{"compound": "In₂MnSe₂S₂", "space_group": "R3m", "method": "r2SCAN+rVV10", "layer height h from lowest to highest nucleus [angstrom]": 9.71, "layer-to-layer distance in the crystal [angstrom]": 12.24, "minimum interlayer atom–atom distance [angstrom]": 3.10}
{"compound": "InBiSe₃", "space_group": "R3m", "method": "r2SCAN+rVV10", "layer height h from lowest to highest nucleus [angstrom]": 6.68, "layer strain upon isolation from the bulk [%]": -0.2, "layer-to-layer distance in the crystal [angstrom]": 9.58, "minimum interlayer atom–atom distance [angstrom]": 3.74}
{"compound": "Ta2PtSe6", "space_group": "C2/m", "method": "r2SCAN+rVV10", "layer height h from lowest to highest nucleus [angstrom]": 3.87, "layer-to-layer distance in the crystal [angstrom]": 6.22, "minimum interlayer atom–atom distance [angstrom]": 3.54}
{"compound": "ScPSe2S2", "space_group": "P-1", "method": "r2SCAN+rVV10", "layer height h from lowest to highest nucleus [angstrom]": 5.25, "layer-to-layer distance in the crystal [angstrom]": 6.82, "minimum interlayer atom–atom distance [angstrom]": 3.66}
{"compound": "Nb2CBi2", "space_group": "R-3m", "method": "r2SCAN+rVV10", "layer height h from lowest to highest nucleus [angstrom]": 7.03, "layer strain upon isolation from the bulk [%]": -0.2, "layer-to-layer distance in the crystal [angstrom]": 10.85, "minimum interlayer atom–atom distance [angstrom]": 4.29}
{"compound": "C₁₆H₁₂MnN₂O₄", "space_group": "P1̄", "method": "r2SCAN+rVV10", "layer height h from lowest to highest nucleus [angstrom]": 7.53, "layer-to-layer distance in the crystal [angstrom]": 7.13, "minimum interlayer atom–atom distance [angstrom]": 2.16}
{"compound": "Nb₂CrSe₆", "space_group": "P1̄", "method": "r2SCAN+rVV10", "layer height h from lowest to highest nucleus [angstrom]": 3.32, "layer strain upon isolation from the bulk [%]": 0.0, "layer-to-layer distance in the crystal [angstrom]": 6.35, "minimum interlayer atom–atom distance [angstrom]": 3.67}
{"compound": "VCr₂Te₆", "space_group": "C2/m", "method": "r2SCAN+rVV10", "layer height h from lowest to highest nucleus [angstrom]": 3.42, "layer-to-layer distance in the crystal [angstrom]": 6.26, "minimum interlayer atom–atom distance [angstrom]": 3.74}
{"compound": "HfP₂O₆F₂", "space_group": "P3̄m1", "method": "r2SCAN+rVV10", "layer height h from lowest to highest nucleus [angstrom]": 6.27, "layer strain upon isolation from the bulk [%]": -0.3, "layer-to-layer distance in the crystal [angstrom]": 5.72, "minimum interlayer atom–atom distance [angstrom]": 3.07}
{"compound": "Al₂Mg₂Se₃S₂", "space_group": "P3̄m1", "method": "r2SCAN+rVV10", "layer height h from lowest to highest nucleus [angstrom]": 12.31, "layer strain upon isolation from the bulk [%]": 0.0, "layer-to-layer distance in the crystal [angstrom]": 15.68, "minimum interlayer atom–atom distance [angstrom]": 4.03}
{"compound": "zirconium nitride iodide (ZrNI)", "space_group": "Pmmn", "method": "r2SCAN+rVV10", "layer height h from lowest to highest nucleus [angstrom]": 6.32, "layer strain upon isolation from the bulk [%]": 0.0, "layer-to-layer distance in the crystal [angstrom]": 9.47, "minimum interlayer atom–atom distance [angstrom]": 4.21}
{"compound": "CsH₄I₃", "space_group": "C2/m", "method": "r2SCAN+rVV10", "layer height h from lowest to highest nucleus [angstrom]": 5.97, "layer-to-layer distance in the crystal [angstrom]": 7.91, "minimum interlayer atom–atom distance [angstrom]": 3.32}
{"compound": "FeCoSe₄", "space_group": "P2/m", "method": "r2SCAN+rVV10", "layer height h from lowest to highest nucleus [angstrom]": 2.79, "layer-to-layer distance in the crystal [angstrom]": 5.21, "minimum interlayer atom–atom distance [angstrom]": 3.29}
{"compound": "molybdenum ditelluride (MoTe₂)", "space_group": "R3m", "method": "r2SCAN+rVV10", "layer height h from lowest to highest nucleus [angstrom]": 3.59, "layer strain upon isolation from the bulk [%]": -0.2, "layer-to-layer distance in the crystal [angstrom]": 7.11, "minimum interlayer atom–atom distance [angstrom]": 4.08}
{"compound": "TiNb2Te6", "space_group": "C2/m", "method": "r2SCAN+rVV10", "layer height h from lowest to highest nucleus [angstrom]": 3.78, "layer strain upon isolation from the bulk [%]": -0.4, "layer-to-layer distance in the crystal [angstrom]": 6.78, "minimum interlayer atom–atom distance [angstrom]": 3.83}
{"compound": "ordered MnTe₀.₅Se₁.₅", "space_group": "Pm", "method": "r2SCAN+rVV10", "layer height h from lowest to highest nucleus [angstrom]": 3.07, "layer-to-layer distance in the crystal [angstrom]": 5.76, "minimum interlayer atom–atom distance [angstrom]": 3.46}
{"compound": "In2SiSeS2", "space_group": "P-1", "method": "r2SCAN+rVV10", "layer height h from lowest to highest nucleus [angstrom]": 4.22, "layer-to-layer distance in the crystal [angstrom]": 5.90, "minimum interlayer atom–atom distance [angstrom]": 3.42}
{"compound": "MnS6F2", "space_group": "C2/m", "method": "r2SCAN+rVV10", "layer height h from lowest to highest nucleus [angstrom]": 3.31, "layer-to-layer distance in the crystal [angstrom]": 5.24, "minimum interlayer atom–atom distance [angstrom]": 2.89}
{"compound": "RaAu2F12", "space_group": "P-4m2", "method": "r2SCAN+rVV10", "layer height h from lowest to highest nucleus [angstrom]": 7.98, "layer strain upon isolation from the bulk [%]": -6.4, "layer-to-layer distance in the crystal [angstrom]": 6.54, "minimum interlayer atom–atom distance [angstrom]": 2.70}
{"compound": "Nb2PdSe4S2", "space_group": "C2/m", "method": "r2SCAN+rVV10", "layer height h from lowest to highest nucleus [angstrom]": 3.54, "layer-to-layer distance in the crystal [angstrom]": 6.06, "minimum interlayer atom–atom distance [angstrom]": 3.53}
{"compound": "niobia (Nb₂O₅)", "space_group": "P2₁/m", "method": "r2SCAN+rVV10", "layer height h from lowest to highest nucleus [angstrom]": 7.60, "layer-to-layer distance in the crystal [angstrom]": 6.84, "minimum interlayer atom–atom distance [angstrom]": 2.82}
{"compound": "Tl3Br7F", "space_group": "Cm", "method": "r2SCAN+rVV10", "layer height h from lowest to highest nucleus [angstrom]": 3.34, "layer-to-layer distance in the crystal [angstrom]": 6.22, "minimum interlayer atom–atom distance [angstrom]": 3.61}
{"compound": "ThPoO", "space_group": "P4/nmm", "method": "r2SCAN+rVV10", "layer height h from lowest to highest nucleus [angstrom]": 6.11, "layer strain upon isolation from the bulk [%]": -0.3, "layer-to-layer distance in the crystal [angstrom]": 9.03, "minimum interlayer atom–atom distance [angstrom]": 4.14}
{"compound": "gallium(II) selenide (GaSe)", "space_group": "P6̄m2", "method": "r2SCAN+rVV10", "layer height h from lowest to highest nucleus [angstrom]": 4.75, "layer strain upon isolation from the bulk [%]": 0.0, "layer-to-layer distance in the crystal [angstrom]": 8.03, "minimum interlayer atom–atom distance [angstrom]": 3.94}